corundum (Al₂O₃), Feᵢ center, net spin 1 μB at charge -1 and 2 μB at charge -2; HISS + one-dimensional multiphonon theory with HSE06 coupling (remark: one charge is never the lowest (negative U); the spin is unsure; a lower electronic state was found; the carrier changes its orbital on the way; one vibration describes it poorly; such values missed their lab check badly, and real capture can be far faster); direct non-radiative multiphonon capture cross-section for electrons at 300 K, defect initially in charge state -1: 7.4e-21 cm²
reaction Ru(hfac)2(CO)2(g) + 12 O3(g) + 5 H2(g) → Ru(s) + 6 CO2(g) + 6 CO(g) + 12 O2(g) + 12 HF(g), hfac: hexafluoroacetylacetonate; optB88-vdW//rev-vdW-DF2 (remark: this method missed its lab check, putting depositions too far uphill); ΔEel for the reaction: -40.15 eV; ΔG_rxn (200 °C, each gas at 1 bar): -53.48 eV; ΔG_rxn (300 °C, each gas at 1 bar): -56.29 eV; ΔG_rxn (400 °C, each gas at 1 bar): -59.05 eV
O-covered Ir(111) (0.25 ML, fcc sites, 2×2), Si atom (bonded to 3 H and Cl) of intact adsorbed SiH3Cl, coverage 0.98 per nm²; RPBE ΔSCF on r2SCAN+rVV10 geometries (remark: its lab check passed, but had no case like this; at best metastable, as a reacted form is lower); Si 2p3/2 core-level binding energy relative to EF (calibrated against one experimental peak): 101.13 eV
bare Ta(110) surface, surface Ta atom (bonded to 10 Ta, and to 2 Cl of the adsorbate; 0.1 Å above the adsorbate-free surface's top heavy atom; one of 2 alike) beside reacted TaCl5 (split into Cl3Ta (on Ta) and 2 × Cl (on Ta)), coverage 0.81 per nm²; r2SCAN ΔSCF on r2SCAN+rVV10 geometries (remark: its lab check passed, but had no case like this; other products may be lower); Ta 4f7/2 core-level binding energy relative to EF (calibrated against one experimental peak): 22.20 eV; EB(Ta 4f7/2) − EB(substrate Ta 4f7/2): 0.63 eV; Ta 4f7/2 core-level shift excluding final-state screening, relative to the same line of the substrate: 0.76 eV; relaxation contribution to the Ta 4f7/2 chemical shift with respect to the substrate peak: -0.13 eV
amorphous In-Ga-Zn-O (In:Ga:Zn = 2:3:1), O atom (bonded to 2 In, 1 Ga and 1 Zn at 1.88 to 2.31 Å), defect-free, quenched sample 8; LAK on r2SCAN geometries (remark: such values missed their lab check; a learned potential made the glass); ¹⁷O quadrupolar coupling constant C_Q: 5.33 MHz
Ni₃Si (No. 221), chlorine diffusing interstitially; r2SCAN+rVV10 on rescaled r2SCAN geometries (remark: not checked against measurements; the small cell strains the interstitial, raising its energy; the small cell strains the saddle, raising its energy; reaching this path from the most stable site may cost more); activation barrier for 3D migration neglecting zero-point vibrational energy: 0.14 eV; 3D diffusion barrier with r2SCAN zero-point correction: 0.12 eV
an O vacancy near the interface of Al2O3/SiO2 on Si(001), 0.9 Å into the amorphous SiO2 from interface 4, the lower (001) face of Si against SiO2, at a site bonded to 2 Si; r2SCAN meta-GGA (remark: one site in one model; a metastable level in HSE06; includes a wider rearrangement of the stack; not converged with the cell's size; the same calculation in HSE06 missed its lab check); +2/+1 CTL with respect to the VBM of Si: 0.05 eV
rutile TiO2 (P42/mnm), Al on Ti's site next to interstitial H, charge -1, spin 1/2, about C1 symmetry, nucleus: Ti with 6 O at 1.97 to 2.04 Å, with the most spin; HSE06 hybrid DFT (remark: not checked against measurements); ⁴⁷Ti quadrupolar coupling constant: 29.9 MHz; quadrupolar asymmetry parameter ηQ: 0.06
hydrogenated amorphous Si network (H₁₂Si₁₀₈) in which 10% of the atoms are H, reaction Si-Si + HBr → Si-Br + H-Si of one molecule with one Si-Si bond, at one 2.29 Å bond picked as typical, with the attacked Si bonded to 1 H and 3 Si, and the leaving Si to 4 Si at angles of 103°, 113° and 123° to the bond; r2SCAN on r2SCAN+rVV10 geometries (remark: the same calculation in r2SCAN+rVV10 missed its lab check on reaction energies; a learned potential made the glass; other bonds change too; some cells of the glass have a lower form; the attacked bond doesn't fully break); ΔEr with respect to the isolated gas molecule and the empty glass host (exothermic if < 0): 1.15 eV
amorphous In-Ga-Zn oxide (In:Ga:Zn = 1:1:4), O atom (bonded to 2 In, 1 Ga and 1 Zn; 2.92 Å from the defect) at an O vacancy holding one H (charge +1; as H on metal; the missing O was bonded to 2 In and 2 Zn; nearest metals In at 1.9 Å, Zn at 2.0 Å, Zn at 2.2 Å, In at 3.0 Å and Ga at 3.0 Å); r2SCAN meta-GGA (remark: not checked against measurements; a learned potential made the glass; without the cell's charged background, about 0.2 eV higher per unit of positive charge; with the core hole its sign may differ); initial-state O 1s core-level binding energy shift relative to the O average in the defect-free film: 0.25 eV; ΔEB(O 1s, initial state) with respect to the same site in the defect-free cell: 0.24 eV
excess boron atom in a-Ta₃₆Si₁₄N₅₀, mean over cells, no tunneling; r2SCAN + harmonic transition-state theory (remark: not checked against measurements; the glass itself settled at a site, which makes this unsure; the glass itself settled at a saddle, which makes this unsure; a most stable site has a host atom moved to another place, and a lower one may have been missed; for H in metallic glasses such barriers are mostly above the measured ones; a learned potential made the glass; may be off by several orders of magnitude); log₁₀[D(25 °C)/(m²/s)]: -53.1; log₁₀[D(100 °C)/(m²/s)]: -43.8; log₁₀[D(400 °C)/(m²/s)]: -27.2
wurtzite (B4) ZnO with a bare (101̄0) surface, surface O atom (bonded to Zn, and to W of the adsorbate; 2.0 Å above the adsorbate-free surface's top heavy atom) beside the adsorbed product of the step WF5* → WF4* + F* (earlier: WF6 dissociates at its bond to F), coverage 0.75 per nm²; r2SCAN ΔSCF on r2SCAN+rVV10 geometries (remark: its lab check passed, but had no case like this; the product may have lower forms; less sure, as electrons probably drifted into a level that the hole pulls down); binding energy Eb of the oxygen 1s level with respect to the vacuum level of the surface without adsorbates (calibrated to one measured line): 536.87 eV; EB(O 1s) − EB(substrate O 1s): 1.40 eV; relaxation contribution to the O 1s chemical shift with respect to the substrate peak: 0.26 eV
OH-covered β-Ga₂O₃(010) (terminal hydroxyl density 5.8 nm⁻², bridging hydroxyl density 5.8 nm⁻²), F atom (in F6Mo; bonded to Mo; one of 4 alike) of reacted MoF6 (split into F5MoO (with O from the slab, on Ga) and F (on Ga)), coverage 0.73 per nm²; PBEsol ΔSCF on r2SCAN+rVV10 geometries (remark: its lab check passed, but had no case like this; other products may be lower); binding energy Eb of the fluorine 1s level with respect to the vacuum level of the surface without adsorbates (calibrated to one measured line): 689.69 eV
ZrHfO₄ (No. 7), Hᵢ–W_{Hf} pair, net spin 1 μB at charge +2 and 2 μB at charge +1, in a metastable form at charge +1; r2SCAN meta-GGA (remark: the pair isn't bound at some charges; such energies were too low in their lab check); vertical emission energy for radiative electron capture at charge state +2: 1.01 eV; vertical photoionization energy for electron emission from charge state +1: 2.70 eV
complex of a Ga vacancy and added H near the a-HfO₂/a-InGaZnO₄ heterointerface, 1.0 Å into the amorphous InGaZnO4 from interface 1; HISS (remark: one site in one model; one charge is only metastable; the glass itself may hold the carrier; includes a wider rearrangement of the stack; the same calculation in HSE06 missed its lab check); 0/-1 trap level above the valence band edge of amorphous InGaZnO₄: 4.38 eV
amorphous In-Ga-Zn oxide (In:Ga:Zn = 1:3:6), Ga atom (bonded to 5 O; 3.55 Å from the defect) at interstitial H (charge -1; as H on metal; nearest metals Zn at 1.6 Å, In at 2.2 Å, Zn at 2.6 Å, Ga at 2.7 Å and Ga at 3.1 Å); LAK on r2SCAN geometries (remark: such values missed their lab check; a learned potential made the glass; usually not the lowest form at this charge; includes a lasting rearrangement of the glass); ⁷¹Ga NMR quadrupolar coupling parameter C_Q: 14.7 MHz